DFT results

At the r²SCAN level, Cd3Ir2H12 (space group P1, no. 1) shows a V/N of 10.1 Å³/atom.
According to r2SCAN+rVV10, PuLi2Br6 (space group P-31c, no. 163) has a Li–Br nearest-neighbor distance of 2.74 Å and a Pu–Br nearest-neighbor distance of 2.76 Å.
According to r2SCAN+U+rVV10 shifted to the HSE06 gap, CoPbBr4 (space group Cmcm, no. 63) has a direct absorption edge (α = 1 μm⁻¹) of 3.47 eV, a calculated E_onset − Eg of 0.16 eV, a direct absorption edge (α = 10 μm⁻¹) of 3.68 eV, a direct absorption coefficient at 589 nm of 0.00 per μm and an ideal solar cell efficiency for a 0.5 μm thick absorber with direct absorption only of 1.4 %.
At the r2SCAN shifted to the HSE06 gap + SOC level, LiI (space group Fm-3m) shows a direct absorption edge (α = 10 μm⁻¹) of 5.49 eV, a direct absorption coefficient at 589 nm of 0.00 per μm and an ideal solar cell efficiency for a 0.5 μm thick absorber with direct absorption only of 0.0 %.
At the r²SCAN level, Ni4V5P4 (space group I4/m, no. 87) shows a second-order elastic constant C11 of 368 GPa, a second-order elastic constant C12 of 137 GPa, a second-order elastic constant C13 of 166 GPa, a second-order elastic constant C33 of 372 GPa, a second-order elastic constant C44 of 125 GPa and a second-order elastic constant C66 of 118 GPa.
At the r²SCAN level, NiLa2S (space group Cmcm, no. 63) shows a resistivity–mean free path product along the worst axis of 51.4 ×10⁻¹⁶ Ω m².
At the r²SCAN level, PdY3Si3 (space group C2/m, no. 12) shows an absorptive part ε2 of the interband dielectric function averaged from 800 to 2500 nm of 27.
According to r2SCAN+rVV10, FeLuCsS3 (space group Cmcm, no. 63) has a band center ε_3d − E_VBM of occupied Fe states of -3.62 eV, a 3p orbital population per S atom (occupied states) of 4.9 and a band center ε_3p − E_VBM of occupied S states of -3.49 eV.
At the r²SCAN level, Pd4Cu2Zn (space group P1) shows a calculated band gap Eg of 0.00 eV.
At the r2SCAN+U level, Mn4Nd8Ba5O21 (space group I4/m, no. 87) shows a second-order elastic constant C16 of 4.3 GPa.
At the r2SCAN+rVV10 level, Rb3Ce2ThS6 (space group C2/m) shows a heat of formation of -2.06 eV atom⁻¹.
According to HSE06, Mo2Y5LiO12 (space group Cm, no. 8) has a maximum absolute local magnetic moment on Mo (atomic-sphere integration) of 0.76 Bohr magnetons.
According to r2SCAN+rVV10, C29H32N4O4 (space group I-4, no. 82) has a 2p orbital population per N atom (occupied states) of 4.1 and a band center ε_2p − E_VBM of occupied N states of -5.61 eV.
At the r²SCAN level, SrBiBF10 (space group P21/c, no. 14) shows a Bader partial charge averaged over Sr sites of 1.79 e, a Bader partial charge averaged over Bi sites of 3.04 e, a Bader partial charge averaged over B sites of 2.53 e and a Bader partial charge averaged over F sites of -0.74 e.
According to HSE06, NaPb2MnF11 (space group C2/m) has a calculated direct gap Eg^dir of 1.46 eV and a calculated energy gap including spin-orbit interaction of 1.46 eV.
At the r²SCAN level, IrLa2Ge3 (space group Fmmm, no. 69) shows a density of states at the Fermi energy of 0.32 per eV per atom.